Calculated properties

According to PET-OMat-S (machine-learned potential), MgTiTe2 in P63/mmc (on the lattice of MgZrTe2) has a VRH shear modulus G of 27.61 GPa, a VRH-averaged elastic modulus E of 68.22 GPa, an elastic constant C11 of 74.67 GPa, an elastic constant C12 of 20.63 GPa, an elastic constant C13 of 28.49 GPa and an elastic constant C33 of 83.91 GPa.